Computed values

5-layer stack of WSe2 in AbA BcB AbA BaB CbC stacking, stacking notation starts at the bottom, capitals mark anions
functional: rev-vdW-DF2
remark: not checked against measurements
E_VBM − E_vac (top side): -5.019 eV
E_CBM − E_vac (top side): -3.978 eV

a 4-layer stack of WS2 in AbA BcB CaC AcA stacking, sites lettered from the bottom, anions in capitals
functional: DFT (LDA)
remark: not checked against measurements
E_VBM − E_vac (top side): -5.342 eV
E_CBM − E_vac (top side): -4.353 eV

3R-stacked bilayer MoS2 (AbA BcB), under a normal load of 8 GPa, stacking sequence read from the bottom, uppercase = anion
functional: optB86b-vdW
remark: not checked against measurements
E_VBM − E_vac (top side): -5.250 eV
E_CBM − E_vac (top side): -4.573 eV

multilayer MoSe2 (layers: 7, stacking: AbA BcB CaC AbA BcB CaC AbA), stacking notation starts at the bottom, capitals mark anions
functional: optB86b-vdW
remark: not checked against measurements
E_VBM − E_vac (top side): -5.266 eV
E_CBM − E_vac (top side): -4.482 eV